Zn2Cu intermetallic (No. 129), (001) plane strained biaxially by -3.6% | r²SCAN | lowest optical phonon frequency at Γ (imaginary shown as negative): 74.61 1/cm
TaNb3C2As2 (No. 156) | GGA-PBEsol | formation enthalpy: -0.73 eV/atom
TiSi2C3 (No. 156) | r²SCAN | a-axis length: 3.152 Å | unit-cell edge length c: 15.66 Å | density: 3.451 g/cc | mean distance to the closest neighbouring atom: 1.916 Å
scandium gallium aluminum nitride Sc2GaAlN4 (No. 10), uniaxial strain ∥ [100]: +2% | r²SCAN | maximum distance from Sc to its first-shell neighbors: 2.271 Å | strain averaged over the two transverse directions: -0.445 %
HgGa2PbCl4 (C2/m) | GGA-PBEsol | average volume per atom: 26.2 Å^3/atom
W5Ag intermetallic (No. 65) | MACE-MPA-0 (machine-learned potential) | average volume per atom: 16.3 Å^3/atom
SrAuZn2Sn (I4mm) | HISS (remark: without LO-TO splitting) | highest phonon wavenumber at q = 0 (without LO–TO splitting): 169 1/cm
Ge3Si3C2 (R3m) | optB88-vdW | theoretical band gap Eg: 0.00 eV